First-principles data

PBE+U gives CoAs3O9 (Cc, monoclinic) a heat of formation of -1.49 eV/atom.